Calculated properties

Task: estimate the DFT (LDA) result for WMo3S8 [Pmm2, orthorhombic] ((010) in-plane biaxial strain of +3%, no out-of-plane cell relaxation).
Answer: electron effective mass 0.59 m0

Q: What does DFT-r2SCAN give for La2SiGeO7 [Cm, monoclinic]?
A: The electron effective mass is 0.54 m0.

Q: What does RPBE give for SiC [P3m1, trigonal] (under 3 GPa)?
A: The electron effective mass is 0.35 m0.
In experiments on SiC (phase not stated) at ambient pressure, the electron mass is 0.6 m_e (mean value).

Q: What does TPSS give for CdPbSTe [R3m, rhombohedral]?
A: The electron effective mass is 0.18 m0.

Task: estimate the MS2 result for CoGa2O4 [Fd-3m].
Answer: electron effective mass 0.29 m0

Task: estimate the DFT-PBE result for Sr2ScNbO6 [I4/mmm].
Answer: electron effective mass 0.59 m0

Task: estimate the DFT-r2SCAN result for MgZnGe2O6 [R3, rhombohedral].
Answer: electron effective mass 0.30 m0

Q: What does DFT-PBEsol give for YInGaN3 [Imm2, orthorhombic]?
A: The electron effective mass is 0.10 m0.

Task: estimate the rev-vdW-DF2 result for ScGe2SbTe5 [P3m1, trigonal] (under biaxial strain of +3% in the (0001) plane) (remark: doubtful).
Answer: electron effective mass 0.28 m0

Task: estimate the DFT-r2SCAN result for Ag2BiNbO6 [R-3, rhombohedral] (under 2 GPa).
Answer: electron effective mass 0.59 m0

Task: estimate the DFT-PBE result for Pb3SnTi2O9 [Pmm2, orthorhombic] ((010) in-plane biaxial strain of +3.6%, no out-of-plane cell relaxation).
Answer: electron effective mass 0.98 m0

Task: estimate the DFT-PBEsol result for GaAlN2 [P3m1, trigonal] (under biaxial strain of +3% in the (0001) plane).
Answer: electron effective mass 0.22 m0

Q: What does PBE+D3(BJ) give for Ga5P2As3 [R3m, rhombohedral] (+0.75% strain applied along the [11-20] axis)?
A: The electron effective mass is 0.06 m0.

Q: What does DFT-r2SCAN give for ScTaO4 [I-4m2, tetragonal] (+3% strain applied along the [100] axis)?
A: The electron effective mass is 0.52 m0.

Task: estimate the DFT-PBE result for a sheet of MoSe2.
Answer: electron effective mass 0.54 m0

Task: estimate the revPBE result for AgCuBr2 [R3m, rhombohedral] ([0001] axis strained by +2.25%, remaining dimensions unchanged).
Answer: electron effective mass 0.21 m0

Task: estimate the PBE+D3(BJ) result for InGa3Se4 [P3m1, trigonal].
Answer: electron effective mass 0.09 m0

Q: What does GLLB-SC give for Si2GeO6 [C222, orthorhombic]?
A: The electron effective mass is 0.60 m0.

Task: estimate the MS2 result for zinc-blende SiSn.
Answer: electron effective mass 0.27 m0

Task: estimate the LDA+SOC result for RbAu3Se2 [P-3m1].
Answer: electron effective mass 0.30 m0

Q: What does DFT-PBE give for Sr2BiNbO6 [Pmm2, orthorhombic]?
A: The electron effective mass is 1.79 m0.

Q: What does DFT-PBEsol give for Sr2TiZrO6 [P4/mmm, tetragonal] (remark: doubtful)?
A: The electron effective mass is 0.65 m0.

Q: What does DFT-PBEsol give for a two-dimensional structure of In4TeSeS2 (uniaxially strained in-plane by +2%, normal to a shortest lattice vector)?
A: The electron effective mass is 0.20 m0.

Q: What does DFT-PBEsol give for Na2Mn2AsSb [P4mm, tetragonal] ([110] axis strained by +2.4%, remaining dimensions unchanged) (remark: doubtful: the gap is so narrow that the bands may be inverted)?
A: The electron effective mass is 2.04 m0.